1. gas-phase dissociative ionization e⁻ + InCl2(OSiMe3) → InCl(OSiMe3)⁺ + Cl + 2 e⁻: B2GP-PLYP-D3(BJ)//ωB97X-D3(BJ) (remark: not checked against measurements) thermochemical onset at 0 K 11.18 eV
2. gas-phase dissociative electron attachment e⁻ + ZnEt(OSiMe3) → Zn(OSiMe3) + C2H5⁻: PBE0-D3(BJ)//ωB97X-D3(BJ) (remark: not checked against measurements) thermochemical onset at 0 K 3.28 eV
3. gas-phase dissociative ionization e⁻ + AlEtCl → AlEt⁺ + Cl + 2 e⁻: CCSD(T)//ωB97X-D3(BJ) (remark: not checked against measurements) thermochemical onset at 0 K 11.17 eV
4. the gas-phase dissociative ionization e⁻ + Fe(NO) → Fe⁺ + NO + 2 e⁻: r2SCAN-D4//ωB97X-D3(BJ) (remark: not checked against measurements; a ground state's spin is unsure) thermochemical onset at 0 K 9.67 eV
5. electron-impact ion-pair formation from gas-phase MoFCl4 giving MoFCl3⁺ and Cl⁻: CCSD(T)//ωB97X-D3(BJ) (remark: not checked against measurements; some of this molecule's thresholds have a large triples correction) thermochemical onset at 0 K 7.51 eV
6. gas-phase dissociative electron attachment e⁻ + Fe(CO)4(OH2) → Fe(CO)3(OH2)⁻ (as loosely held pieces) + CO: B2GP-PLYP-D3(BJ)//ωB97X-D3(BJ) (remark: not checked against measurements; the double hybrid and the other functionals disagree; a ground state's spin is unsure; spin-contaminated; an electronic state is unsure) thermochemical onset at 0 K 2.85 eV
7. gas-phase dissociative ionization e⁻ + tBu-amd → CH3C(N)NC(CH3)3⁺ (rearranged) + tBu + 2 e⁻, parent molecule: the neutral radical of the N,N'-di-tert-butylacetamidinato ligand: r2SCAN-D4//ωB97X-D3(BJ) (remark: not checked against measurements) thermochemical onset at 0 K 8.33 eV
8. gas-phase dissociative ionization e⁻ + CuCp(PH3) → Cu(PH3) + Cp⁺ + 2 e⁻: PBE0-D3(BJ)//ωB97X-D3(BJ) (remark: not checked against measurements) thermochemical onset at 0 K 11.73 eV